Simulation summary

| Compound | Space group | Case | Theory | Remark | Result |
|---|---|---|---|---|---|
| EtSH adsorbed on chlorinated α-Al2O3(0001), with 5.1 terminal Cl and 5.1 bridging OH per nm² | - | coverage 0.73 per nm², intact | r2SCAN+rVV10 | - | net charge of the adsorbed species by Bader partitioning 0.08 e; change in vacuum level on adsorption -0.65 eV |
| amorphous-phase La2Si2O7 | - | one H2O molecule, at one cell's bottleneck, in a ring of 3 La, 1 Si and 4 O atoms, centred 1.66 Å from the nearest atom of the undisturbed glass, closest contact H to O 1.40 Å | r2SCAN on r2SCAN+rVV10 geometries | not checked against measurements; a learned potential made the glass; bonds of the glass change; for the intact gas, which may also react with the glass | permeation barrier (highest point on the lowest-barrier path through the glass, relative to the free gas) 0.97 eV |
| reaction Rh(EtCp)(cod)* + O* → Rh(cyclo[C(CHCH3)CHCHCHCH])(cod)* + OH* on Rh(211) precovered with 7.9 O per nm² | - | 1.78 nm² cell, cod: 1,5-cyclooctadiene | optB88-vdW//rev-vdW-DF2 | the same calculation in rev-vdW-DF2 missed its lab check on clean surfaces' barriers; the layer rearranges into a higher form than its reference, and a lower one may exist; it binds differently on the clean surface; the clean surface's cell may differ in width | change in apparent activation energy relative to the clean surface, both measured from the gas phase 2.17 eV |
| wurtzite ZnO (0001) slab model (space group P63mc, 6 cation layers, no substrate) | - | zero adsorbate coverage | r2SCAN+rVV10 | not checked against measurements; the relaxation didn't fully converge; it may have no barrier to the lower form; only metastable | film-center polar displacement along the bulk polar direction divided by the bulk polar displacement 61 %; mid-film cation–anion polar displacement (in-plane magnitude) 0.001 Å; cation off-centring towards the positive face, measured relative to the anions at the film centre 0.378 Å |
| a-SiO2 with F coverage of 4.1 nm⁻² | - | C atom (bonded to 2 H, N and C) of intact adsorbed BuNH2, adsorbed at an areal density of 0.69/nm² | PBEsol ΔSCF on r2SCAN+rVV10 geometries | not checked against measurements; one small patch, and a learned potential made the glass; the surface is metastable, as it has a lower form | core-level C 1s binding-energy shift (relative to C bonded to 2 H, N and C in gaseous BuNH2) 1.21 eV |
| the reaction Ir(CH2CHCH2)3* → Ir(CH2CHCH2)2(CH2CCH2)* + H* on Ir(211) precovered with 7.7 CO per nm² | - | 1.82 nm² cell | optB88-vdW//rev-vdW-DF2 | the same calculation in rev-vdW-DF2 missed its lab check on clean surfaces' barriers; any barrier to entering the layer is left out | TS energy vs. gas-phase reactant -1.56 eV |
| IrSi | Pnma | Mg migration by the interstitial mechanism, axes b < a < c | r2SCAN meta-GGA | - | Bader charge on Mg at the saddle point 1.60 e; μ(Mg) at the transition state 0 Bohr magnetons; defect relaxation volume in the saddle-point configuration 18.8 Å3; closest Mg-Si contact in the saddle-point configuration 2.39 Å; closest Mg-Ir contact in the saddle-point configuration 2.46 Å |
| wurtzite aluminum nitride | P63mc, hexagonal | defect pair of an oxygen substitutional on nitrogen and a sulfur substitutional on nitrogen, charge +1, spin 1/2, about C1 symmetry, nucleus: Al with 2 N at 1.86 to 1.87 Å, 1 O at 1.97 Å and 1 S at 2.28 Å, with the most spin | r2SCAN on HSE06 geometries | this charge is never the stable one; the sign means little, as η is near 1 | e²qQ/h of ²⁷Al -8.34 MHz |
| hafnium silicate (HfSiO4) | I41/amd, tetragonal | defect pair of a fluorine substitutional on oxygen and an yttrium substitutional on hafnium, charge -1, spin 1/2, about Cs symmetry, nucleus: Y with 7 O at 2.20 to 2.37 Å and 1 F at 2.34 Å, part of the defect, 4.19 Å from the atom with the most spin | r2SCAN on HSE06 geometries | this charge is never the stable one; the isotropic part lacks core polarization | isotropic part of the ⁸⁹Y hyperfine tensor -0.04 MHz; anisotropic ⁸⁹Y hyperfine parameter b (A∥ = a + 2b) -0.02 MHz |
| hydroxylated monoclinic HfO2(001), with 7.6 bridging OH per nm², then modified (OH replaced by F: 5.7 per nm²) | - | recoil ejection of HfF from the surface, E_kick = 16.4 eV away from the surface along its normal, on HfF as a whole incl. bridging ligands, single run, 4 Hf-O, 1 Hf-F and 1 F-Hf anchoring bonds, Hf 1.16 Å below the topmost atom, 1.06 nm² cell, 0 K, fragment tracked as kicked atoms with attached ligands, dissociated ones removed | r2SCAN molecular dynamics | may be off, as the trajectory didn't conserve energy well | inward force on the departing fragment at 13.3 fs 6.29 eV/Å; inward force on the departing fragment at 28.3 fs 5.34 eV/Å; inward force on the departing fragment at 43.3 fs 4.96 eV/Å; inward force on the departing fragment at 62.8 fs 5.75 eV/Å; inward force on the departing fragment at 85.3 fs 5.44 eV/Å; inward force on the departing fragment at 118.3 fs 2.81 eV/Å |
| cleavage of the Si–N bond of the silicon nitride cluster model SiF3-N(SiH3)2 by HF in aqueous solution | - | 4 extra explicit H2O, [etchant] = 1 M, associative pathway | LC-ωPBE-D3(BJ)/SMD//B3LYP-D4 | this method missed its lab check; in ωB97M-V/SMD it lies below a neighboring minimum, so is no barrier from that side | ΔG at 25 °C from the separated reactants to the first transition state (Si–F bond formation with hydrogen transfer) 34.5 kJ mol⁻¹ |
| short-circuited Pt(001)/BaTiO3(001)/Pt(001) capacitor with a tetragonal P4mm film | - | 17 cation planes thick, ending in BaO, fcc Pt strained to fit the film, abrupt single-domain model, with Sr in place of all the outermost cations at its top interface, polarized away from the top interface, at the interface that the polarization points toward | r2SCAN+rVV10 | not checked against measurements | interlayer spacing between the last cation layer of the film and the first electrode layer 3.15 Å; rumpling of the electrode's first atomic plane 0.03 Å; net charge of the nearer electrode half by Bader partitioning, normalised to interface area -1.71 e/nm²; Bader atomic charge averaged over the film's outermost O atoms -1.23 e; maximum vertical offset Δz of the film's O from its outermost cations (positive toward the electrode) -0.17 Å |
| adsorbed SiH2Cl2 on Ge(111):H with every surface Ge site bearing one H | - | undissociated, 0.80 molecules/nm² | HSE06-D3//r2SCAN+rVV10 | not checked against measurements | electronic adsorption energy ΔE_ads, exothermic negative -0.36 eV |
| β-phase Si3N4(0001), clean and reconstructed | - | one impact of a neutral 50 eV Ar atom, incident at 75° from the normal, on a line that passes 0.98 Å from N at the top and 1.38 Å from Si 0.6 Å below the top, slab at 0 K, depths below the host's highest atom, negative above it | r2SCAN molecular dynamics | one trajectory, not a mean | potential energy gain after 0.8 fs 0.00 eV; potential energy gain after 5 fs 0.01 eV; potential energy gain after 9.2 fs 0.03 eV; potential energy gain after 13.4 fs 0.02 eV; potential energy gain after 17.6 fs 0.02 eV; potential energy gain after 21.8 fs 0.08 eV |
| reaction RhCl(CO)2* → RhCl(CO)* + CO* on Si-terminated MnP-type RhSi(011) (axes b < a < c) precovered with 20.2 Rh per nm² | - | slab cell with a surface area of 1.58 nm² | rev-vdW-DF2 | this method missed its lab check on clean surfaces' barriers; the surface itself rearranges | TS energy vs. gas-phase reactant -4.67 eV |
| ScF3(100) at its sixfold site | - | reaction Sc* + F* + CH3OH(g) → Sc(OCH3)* + HF(g) at a top Sc atom (originally bonded to 6 F), 1.62 nm² cell | HSE06-D3(BJ)//r2SCAN+rVV10 | not checked against measurements | ΔE_rxn for the ligand-uptake step 0.40 eV |
| rhombohedral LaAlO3 | R-3c | Ta on La's site | G0W0@r2SCAN + r2SCAN relaxation energies | spin-orbit coupling matters here, and is left out; less sure for a partly filled d or f shell; r2SCAN misplaces the host's 4f levels; the host's gap may be too narrow; not converged with the cell's size; not checked against measurements | (2+/+) level relative to the valence band maximum 3.59 eV |
| B4 AlN with 8.33% As occupancy of the anion site | - | stress-free Al48N44As4 supercell, lowest-barrier unconstrained polarization reversal pathway found in 48 f.u. | HSE06 on r2SCAN+rVV10 geometries | - | computed bandgap (at the transition state) 3.88 eV |
| zircon-type ZrSiO4 | - | oxygen divacancy, charge +1, spin 1/2, about C2v symmetry, nucleus: Si with 4 O at 1.63 to 1.65 Å, 5.47 Å from the atom with the most spin, mean of 2 alike | DD-PBE0 on HSE06 geometries | the isotropic part lacks core polarization | ²⁹Si a_iso -11.3 MHz; A_dip(²⁹Si) (A∥ = A_iso + 2A_dip) -0.47 MHz |
| excess fluorine atom in a-Ta4N | - | avg. over cells, lowest-energy site occupancy 1/2, equilibrium with F2 (ideal gas) | PBEsol on rescaled r2SCAN geometries | not checked against measurements; a most stable site has a host atom moved to another place, and a lower one may have been missed; a learned potential made the glass | log10 of the gas pressure in bar at 25 °C -91.8; log10 of the gas pressure in bar at 100 °C -71.7; log10 of the gas pressure in bar at 400 °C -36.1 |
| wet-chemical Si-Ge bond oxidation in SiGe (SiH(OH)2-GeH3 cluster) by aqueous H2O2 containing NH3 | - | nonconcerted oxidation, 3 additional explicit H₂O, 1 M preformed etchant complex | PBE0-D3(BJ)/SMD//B3LYP-D4 | this method missed its lab check; the change with temperature is unreliable; ωB97M-V's barriers for Ge and SiGe are far above those from measured etch rates | log10 of the reaction rate per bond in 1/s from the Eyring equation at 80 °C with the preassociated etchant complex at 1 M 4.9 |
| amorphous Ga2O3 | - | O atom (bonded to 3 Ga; 2.42 Å from the defect) at an O vacancy (charge +2; the missing O was bonded to 3 Ga; nearest metals Ga at 2.1 Å, Ga at 2.1 Å, Ga at 2.2 Å, Ga at 3.1 Å and Ga at 3.1 Å) | r2SCAN meta-GGA | such values missed their lab check; a learned potential made the glass; the sign means little, as η is near 1 | nuclear quadrupole coupling constant C_Q of ¹⁷O 5.09 MHz; EFG asymmetry parameter η 0.94 |
| fluorinated anatase TiO2(101) (10.3 F nm⁻²) | - | reaction Ti* + 4 F* + 2 H2(g) → Ti vacancy + TiH2F2(g) + 2 HF(g) at a top Ti atom (originally bonded to 4 O and 2 F), 1.16 nm² slab cell | r2SCAN+rVV10 | this method missed its lab check on which materials etch | energy change of the overall reaction per etched atom 7.94 eV |
| 4H-SiC | P63mc | S on C's site next to Ti on Si's site, 4H polytype, charge 0, spin 1, on the quasi-cubic site of C and the quasi-cubic site of Si, about C3v symmetry, nucleus: Ti with 4 C at 2.05 to 2.50 Å and 1 S at 2.31 Å, part of the defect and with the most spin | r2SCAN on HSE06 geometries | transition-metal guests' couplings missed their lab check; the orbital term is left out, and may be large; in a test radical the isotropic part was over 25% off the all-electron value | A_dip(⁴⁷Ti) (A∥ = A_iso + 2A_dip) -4.16 MHz |